We ran r2SCAN on Sc8IrIn3 (space group P63mc) and found that its calculated band gap with SOC is 0.00 eV.
We ran HSE06 on Br12 Cs4 Mn3 Tl1 (space group #229) and found that its calculated band gap with SOC is 0.53 eV.
We ran r2SCAN on Al24 Pt9 Sr4 (space group #2) and found that its calculated band gap with SOC is 0.00 eV.
When ordered ScSb$_{0.2}$As$_{0.8}$ (space group #87) is calculated with HSE06, the calculated band gap with SOC is 0.00 eV.
We ran HSE06 on CaInSb (space group Cmcm) and found that its calculated band gap with SOC is 0.00 eV.
When Au3 Be1 Sr1 (space group #129) is calculated with r2SCAN, the calculated band gap with SOC is 0.00 eV.
When H1 Pd3 Tl1 (space group #221) is calculated with HSE06, the calculated band gap with SOC is 0.00 eV.
When Hg1 O10 V4 (space group #12) is calculated with r²SCAN+U, the calculated band gap with SOC is 0.00 eV.
When Au2 Sb1 Sn1 (space group #166) is calculated with r2SCAN, the calculated band gap with SOC is 0.00 eV.
We ran r²SCAN+U on CsNiOs2O8 (space group P-1) and found that its calculated band gap with SOC is 0.00 eV.
We ran r²SCAN+rVV10 on Mg1 Se4 Sn3 (space group #166) and found that its calculated band gap with SOC is 0.00 eV.
When Mo1 Te4 Ti4 (space group #87) is calculated with r2SCAN, the calculated band gap with SOC is 0.00 eV.
We ran r2SCAN on Co3 Ga1 Ta2 (space group #194) and found that its calculated band gap with SOC is 0.00 eV.
When Tl3BiPo (space group P21/m) is calculated with HSE06, the calculated band gap with SOC is 0.00 eV.
When N1 V1 W1 (space group #129) is calculated with HSE06, the calculated band gap with SOC is 0.00 eV.
We ran HSE06 on Au1 Sn1 Te1 (space group #198) and found that its calculated band gap with SOC is 0.00 eV.
We ran HSE06 on ordered Ba$_{2}$Sr$_{0.75}$Ca$_{0.25}$WO$_{6}$ (space group #2) and found that its calculated band gap with SOC is 4.35 eV.
When BaMg2Au2 (space group I4/mmm) is calculated with r2SCAN, the calculated band gap with SOC is 0.00 eV.
We ran HSE06 on Au1 Co2 Te4 (space group #227) and found that its calculated band gap with SOC is 0.00 eV.
When Ca2 Ce1 N4 Ta1 (space group #10) is calculated with r2SCAN, the calculated band gap with SOC is 0.00 eV.
We ran HSE06 on CoIr2Se6 (space group Pnnm) and found that its calculated band gap with SOC is 0.00 eV.
When Pd12Cu3Sn (space group P4/mmm) is calculated with r2SCAN, the calculated band gap with SOC is 0.00 eV.
We ran r2SCAN on Ac1 Ce2 Pt4 (space group #71) and found that its calculated band gap with SOC is 0.00 eV.
When Rb4 S8 Sb1 Y3 (space group #166) is calculated with HSE06, the calculated band gap with SOC is 2.64 eV.
We ran r²SCAN+rVV10 on As2 La6 P3 Sb1 (space group #12) and found that its calculated band gap with SOC is 0.00 eV.
When As4 Hf3 Ni2 Pt2 (space group #6) is calculated with HSE06, the calculated band gap with SOC is 0.00 eV.
We ran HSE06 on Mg1 Sb1 Sn1 (space group #11) and found that its calculated band gap with SOC is 0.00 eV.
When Ga8 In6 Sn1 (space group #148) is calculated with r2SCAN, the calculated band gap with SOC is 0.00 eV.
When Nb2 Pt1 Te6 (space group #12) is calculated with HSE06, the calculated band gap with SOC is 0.00 eV.
We ran r²SCAN+rVV10 on As1 Se6 Sn3 (space group #11) and found that its calculated band gap with SOC is 0.00 eV.
We ran r2SCAN on Au4 Mn1 (space group #139) and found that its calculated band gap with SOC is 0.00 eV.
When Mg1 Pt2 Si2 Sr1 (space group #164) is calculated with r2SCAN, the calculated band gap with SOC is 0.00 eV.